Calculated properties

* Br solute atom in the [001]-tilt Σ5 (310) symmetric grain boundary of bcc Mo, optimal segregation site, A = 0.78 nm² per solute atom: DFT-r2SCAN smallest Br-Mo spacing around the Br solute 2.57 Å, Br solute charge from Bader analysis -0.70 e, volume of the Voronoi polyhedron around the Br solute 17.8 Å^3